Calculated properties

| Formula | Symmetry | Functional | Result |
|---|---|---|---|
| CuPdSe (copper palladium selenide) | C2/m, #12 | r²SCAN | V$_{zz}$(Cu) -0.66 ×10²¹ V/m²; quadrupole asymmetry parameter for copper 0.12; magnitude of e²qQ/h at the Cu site 3.52 MHz; position of the highest-frequency peak in the copper NQR spectrum 1.77 MHz; V$_{zz}$(Se) 2.96 ×10²¹ V/m²; quadrupole asymmetry parameter for selenium 1 |
| intermetallic ZrCo$_{4}$Sn$_{6}$ | I-42m, #121 | r²SCAN | V$_{zz}$(Zr) 4.72 ×10²¹ V/m²; quadrupole asymmetry parameter for zirconium 0.00; magnitude of e²qQ/h at the Zr site 20.1 MHz; position of the highest-frequency peak in the zirconium NQR spectrum 6.03 MHz; V$_{zz}$(Co) -2.02 ×10²¹ V/m²; quadrupole asymmetry parameter for cobalt 0.07 |